Calculated properties

- CuPdTi2 (space group Pm, #6): PBEsol density 7.637 g/cc, mean NN distance 2.661 Å, a-axis lattice constant 2.702 Å, unit-cell parameter b 4.479 Å, lattice parameter c 4.775 Å, cell angle beta (conventional cell) 90.77 degrees